Hydrogen in an interstitial position next to a tungsten atom occupying a hafnium lattice site (H_i–W_Hf) in monoclinic hafnium dioxide (charge +1, spin 1, about C1 symmetry, nucleus: Hf with 7 O at 2.04 to 2.25 Å, 3.36 Å from the atom with the most spin, the lower in isotropic coupling's size of 2 such) was studied in PBEsol on HSE06 geometries, where its atomic spin population (Voronoi partitioning) equals 0.009 electrons.
Within PBEsol on HSE06 geometries, a silicon-site vacancy next to a sulfur atom occupying a carbon lattice site (V_Si–S_C) in 4H-carborundum (4H polytype, charge +1, spin 3/2, on the hexagonal site of Si and the quasi-cubic site of C, about Cs symmetry, nucleus: Si with 4 C at 1.85 to 1.89 Å, 1.85 Å from the atom with the most spin, mean of 2 alike) (remark: a state with opposed spins is lower; the ground state is unsure) is found to have an atomic spin population (Voronoi partitioning) of 0.017 electrons.